First-principles data

DFT-r2SCAN gives Bi4Se3STe2 in Pm, #6 (remark: doubtful: it includes the strain energy of another functional's geometry) a formation energy referenced to the R-3m phases of Bi2Se2Te and Bi2S2Te of 0.397 meV per atom.